{"compound": "LaMnON", "space_group": "Pmmn", "method": "r2SCAN meta-GGA", "formation enthalpy [eV/atom]": -1.96}
{"compound": "ReOs3B", "space_group": "P-3m1", "method": "r2SCAN meta-GGA", "bulk modulus B [GPa]": 406}
{"compound": "Ba2Mn2As2O", "space_group": "P-4m2", "method": "r2SCAN meta-GGA", "magnetic moment [Bohr magnetons per atom]": 0.00}
{"compound": "LaVF6", "space_group": "R-3", "method": "r2SCAN+rVV10", "remark": "the magnetic order is undecided", "magnetic moment [Bohr magnetons per atom]": 0.25}